| Compound | System | Theory | Remark | Co 2p3/2 binding energy shift relative to the substrate peak [eV] |
|---|---|---|---|---|
| adsorbate-free Co(0001) | surface Co atom (bonded to H and 9 Co, and to C of the adsorbate; 0.1 Å above the adsorbate-free surface's top heavy atom) beside reacted Pt(MeCp)Me3 (split into C7H10Pt (on Co) and 2 × CH3 (on Co)), coverage 1.19 per nm² | PBEsol ΔSCF on r2SCAN+rVV10 geometries | its lab check passed, but had no case like this; other products may be lower; about the mean of a spin-split line | -0.11 |